{"compound": "YHg3", "space_group": "P63/mmc", "system": "(10-10) surface, 11.3 Å film", "method": "TM", "work function [eV]": 3.62}
{"compound": "Ti2GaC", "space_group": "R-3m", "system": "(11-20) surface, 9.1-Å-thick slab", "method": "hybrid DFT (HSE06)", "work function [eV]": 3.23}
{"compound": "CoSeBr", "space_group": "Pmmn", "system": "2D sheet, 2-layer-thick film", "method": "DFT (LDA)", "work function [eV]": 5.91}
{"compound": "Hf2PdAu3", "space_group": "P4mm", "system": "(110) surface, 9.9-Å-thick slab", "method": "r²SCAN+rVV10+SOC", "work function [eV]": 4.69}